## Sr2Rh4Sn3Sb [C222], Pb on the Sn site (5-fold site), 1 out of 9
PBEsol results
substitution energy: 0.90 eV

## Ti4InAg5Al6 [Fmmm]
MACE-MPA-0 (machine-learned potential) results
transverse speed of sound in a polycrystal: 2.969 km/s
elastic Debye temperature: 385.1 K

## hafnium trisulphide (HfS3) [P2_1/m], Zn on the S site (site 2 of 3), 1 out of 24
r2SCAN+SOC results
remark: doubtful: it includes the strain energy of another functional's geometry
substitution energy: 0.85 eV

## CaZrSi2O7 [C2], Ge on the Si site, 1 out of 6
r²SCAN results
lattice constant a: 6.904 Å
lattice constant b: 8.706 Å
lattice constant c: 4.722 Å
mean distance from the doped site to its 4 nearest neighbours: 1.750 Å
change in volume per atom: 1.414 %

## hafnium(IV) oxide (HfO2) [C2/m], (100) surface, t_film = 10.3 Å
OFR2 results
ionization energy: 6.98 eV

## Ta5Nb [R-3m]
MACE-MPA-0 (machine-learned potential) results
transverse speed of sound in a polycrystal: 2.126 km/s
elastic Debye temperature: 268.1 K

## TaWIr6 [P4/mmm]
PBEsol results
density of states within about 0.4 eV of the Fermi level: 0.468 states/eV per atom

## Mg4GaSn [P4/mmm], (101) surface, t_film = 11.4 Å
r²SCAN results
work function: 3.69 eV

## Rb2CdF2Cl2 [I4/mmm], (100) surface, t_film = 9.1 Å
PBEsol results
electron affinity: 2.40 eV

## Cu3Au-type TiIr3, (311) surface, t_film = 5.8 Å
PET-MAD-S 1.6 (machine-learned potential) results
surface energy: 3.35 J/m2

## Al3BP3As [Pmm2], Si on the P site (next to 2 Al and 2 B), 1 out of 12
r2SCAN+D3(BJ)-ATM results
remark: doubtful: it includes the strain energy of another functional's geometry
substitution energy: 1.83 eV

## Fe2Rh4Pt3 [C2/m]
PBEsol+DMFT results
remark: not the ground state
largest lasting moment of a d shell in the paramagnet: 2.563 μB
largest instantaneous moment of a d shell: 2.821 μB

## Pd2Ni [C2/m], (100) surface, t_film = 9.8 Å
r²SCAN results
remark: doubtful: it includes the strain energy of another functional's geometry
surface energy: 1.84 J/m2

## RbK2OsO4 [I-4m2], (100) surface, t_film = 12.7 Å
WC results
remark: doubtful: it includes the strain energy of another functional's geometry
surface energy: 0.49 J/m2

## Y4CNS2 [P-3m1], neutral vacancy on the C sublattice, pure-element reservoirs, 32-atom supercell
PBEsol results
formation energy: 1.45 eV

## Sr2PdAg3Sb4 [P-4m2]
HSE06 results
bulk modulus: 60 GPa